DFT results

* Mg at the Σ11 (113)[1-10] symmetric tilt grain boundary in fcc Ir, substituting on the most compressed Ir site, one solute atom per 0.86 nm²: DFT (r2SCAN) (remark: this method missed its lab check) segregation energy from substitutional solution in bulk iridium (negative when the solute is bound) 0.01 eV
* α-quartz SiO2, Al–Cu defect pair (Al_Si–Cu_i), charge -1, spin 1/2, about C2 symmetry, nucleus: Al with 4 O at 1.69 to 1.75 Å, part of the defect, 2.7 Å from the atom with the most spin: r²SCAN on HSE06 geometries (remark: this charge is never the stable one) ²⁷Al nuclear quadrupole coupling constant (NQCC) -7.54 MHz, spin density integrated over the atom's Voronoi cell 0.002 electrons
* yttrium-doped wurtzite Al0.67Sc0.33N (16.7% of cation sites), (0001) film at -2% biaxial strain, one quasi-random Al24Sc16Y8N48 cell: DFT (r2SCAN) (remark: the same calculation in r2SCAN+rVV10 missed its lab check) k_t^2 16.3 %
* Si-O bond-breaking step in the wet etch of Si(CH3)(OH)2-OSiH3 (low-k organosilicate glass cluster model) by aqueous HF with H3PO4, 3 further explicit waters, etchant at 1 mol/L, its parts already together, associative path: r²SCAN-D4/SMD//B3LYP-D4 (remark: this method missed its lab check; the change with temperature is unreliable) per-bond log10 TST rate (rate in s⁻¹) for 1 M preassociated etchant at T = 80 °C 2.7, per-bond log10 TST rate (rate in s⁻¹) for 1 M preassociated etchant at T = 160 °C 2.5